DFT results

With CCSD(T)//ωB97X-D3(BJ), we obtain for the gas-phase dissociative electron attachment e⁻ + Me2CO → CH3C(O)CH2 + H⁻ (parent molecule: acetone) (remark: not checked against measurements) a thermochemical threshold energy at 0 K of 3.38 eV.
Calculations on 2H-MoSe2:Re (P63/mmc, 12.5% Mo-site substitution, [Re] = 2.0×10²¹ cm⁻³) (bulk layered crystal, periodic array of neutral dopants, at the undoped r2SCAN+rVV10 lattice, no spin-orbit coupling) with TASK on r2SCAN+rVV10 geometries (remark: the same calculation in HSE06 missed its lab check) yield a theoretical change in the band gap on doping (between the host-like band edges) of 0.001 eV.
Calculations on gas-phase negative ion formation via e⁻ + CoI3 → CoI2 + I⁻ with B2GP-PLYP-D3(BJ)//ωB97X-D3(BJ) (remark: not checked against measurements) yield a thermochemical threshold energy at 0 K of -1.87 eV.
Calculations on ZnEt2 adsorbed on bare rutile TiO2(110) (coverage 0.87 per nm², reacted: split into ZnC2H5 (on O) and C2H5 (on Ti), 1 Zn-C bond opened) with r2SCAN+rVV10 (remark: not checked against measurements; depends on the slab's thickness; other products may be lower) yield a reactive adsorption energy from the gas (negative if exothermic) of -1.47 eV.
With ωB97M-V/C-PCM//B3LYP-D4, we obtain for the aqueous GeH3-H + OH⁻ reaction (Ge-H bond broken) (3 further explicit waters, etchant at 1 mol/L, associative path) (remark: this method missed its lab check; no saddle was found, so a constrained structure stands in for it) a Gibbs energy of the second transition state relative to the separated reactants (Ge-H breaks, 25 °C) of 116.2 kJ/mol.
Calculations on a C atom (bonded to 2 H, O and C; one of 5 alike) of intact adsorbed Nb(OEt)5 on hydroxylated α-cristobalite SiO2(101) (single silanols, 4.9 OH/nm²) (coverage 0.61 per nm²) with r2SCAN ΔSCF on r2SCAN+rVV10 geometries (remark: not checked against measurements) yield a core-level C 1s binding-energy shift (relative to C bonded to 2 H, O and C in gaseous Nb(OEt)5) of -0.17 eV, an initial-state part of the C 1s shift (relative to C bonded to 2 H, O and C in gaseous Nb(OEt)5) of 0.42 eV and a final-state (screening) part of the C 1s shift (relative to C bonded to 2 H, O and C in gaseous Nb(OEt)5) of -0.59 eV.
With DD-r2SCAN, we obtain for Si at the Ga position neighboring a vacant N site in hexagonal gallium(III) nitride (net spin 1 μB at charge +3 and 0 μB at charge +2, in a metastable form at charge +2) (remark: one charge is never the lowest (negative U); the pair isn't bound at some charges) a transition level above valence band (+3/+2) of 0.70 eV and a transition level below conduction band (+3/+2) of 2.99 eV.
Calculations on aqueous [Cu(C2H4NO2)(H2O)3]⁺ (square pyramidal, doublet, ligand bound by 1 O on N and 1 carbonyl O, protonated at amide N; ligand, in any protonation state: acetohydroxamate) with B3LYP-D4/C-PCM with no outer waters yield a O-H bond length of the most positive H of 0.972 Å, a zero-point energy of 370.2 kJ/mol and a coordination number of Cu of 5.